An F atom (bonded to 2 Hf of the surface) of reacted XeF2 (split into Xe (on Hf) and 2 × F (on Hf)) on pristine monoclinic HfO₂(-111) (coverage 0.76 per nm²) was studied in r²SCAN on r²SCAN+rVV10 geometries (remark: other products may be lower), where its Q_Bader of F (ground state) equals -0.76 e, its final-state Bader charge of F, including the core-hole charge equals -0.01 e and its Bader electron gain ΔN of the adsorbate in response to core ionization (overestimates the transferred charge) equals 0.22.
the gas-phase reaction MoI3 + NH3 → MoI2(NH2) + HI was studied in transition-state theory on CCSD(T)//PBE0-D3(BJ) (remark: not checked against measurements; the barrier from the reactants' complex may be much higher), where its log10 of the pseudo-first-order rate constant in s⁻¹ at 100 Pa of co-reactant and 200 °C equals -5.0, its log10 of the pseudo-first-order rate constant in s⁻¹ at 100 Pa of co-reactant and 300 °C equals -3.6 and its log10 of the pseudo-first-order rate constant in s⁻¹ at 100 Pa of co-reactant and 400 °C equals -2.5.